{"compound": "Mn6NiBi2 intermetallic", "space_group": "No. 189", "system": "-2% biaxial strain in the (10-10) plane", "method": "HSE06 hybrid DFT", "net magnetization [Bohr magnetons per atom]": 0.05}
{"compound": "MgCd3Se4 (magnesium cadmium selenide)", "space_group": "No. 12", "method": "HSE06 hybrid DFT", "smallest first-neighbour distance of cadmium [Å]": 2.817, "longest center-to-vertex distance in the Cd coordination polyhedron [Å]": 2.845}
{"compound": "NdNi4Sn intermetallic", "space_group": "No. 65", "method": "GGA-PBEsol", "mean atomic volume [Å³ per atom]": 15.1}
{"compound": "MgSc2HfO6", "space_group": "P-6m2", "method": "vdW-DF-cx", "orientationally averaged effective hole mass (harmonic average) [mₑ]": 1.117}
{"compound": "PbSnO2 (lead tin oxide)", "space_group": "No. 59", "system": "on the lattice of BaSnO2", "method": "rev-vdW-DF2", "reflectivity at 589 nm [%]": 18.95, "real refractive index (589 nm)": 2.447, "absorption index k at 589 nm": 0.442, "real refractive index (193 nm)": 1.767, "absorption index k at 193 nm": 1.589}
{"compound": "SiO2", "space_group": "Cc", "system": "+1.5% shear strain between [010] and [001]", "method": "WC", "E_strained − E_unstrained [meV per atom]": 0.228, "shearing stress [GPa]": 0.341}
{"compound": "Hf2Se3SnTe3", "space_group": "No. 156", "method": "rev-vdW-DF2", "mean atomic volume [Å³ per atom]": 28.4}
{"compound": "CrPt2In intermetallic", "space_group": "No. 123", "system": "+1.2% biaxial strain in the (001) plane", "method": "SCAN", "calculated band-gap energy [eV]": 0.00}
{"compound": "Ca2HfTiO6", "space_group": "I4/m", "system": "+1.6% uniaxial strain along [100]", "method": "PBEsol+U", "E_strained − E_unstrained [meV per atom]": 2.033, "σ (uniaxial, tension positive) [GPa]": 3.374}
{"compound": "Sr2LuInTe4 (strontium lutetium indium telluride)", "space_group": "No. 10", "method": "PET-MAD-S 1.6 (machine-learned potential)", "mean atomic volume [Å³ per atom]": 34.4}
{"compound": "La6O6S2Se", "space_group": "No. 162", "method": "MACE-MPA-0 (machine-learned potential)", "K_0 [GPa]": 95}
{"compound": "InAlPAs", "space_group": "P3m1", "method": "r2SCAN meta-GGA", "G_H [GPa]": 37.85, "Hill Young's modulus E_H [GPa]": 96.57, "c11 [GPa]": 124.9, "c12 [GPa]": 48.95, "c13 [GPa]": 36.37}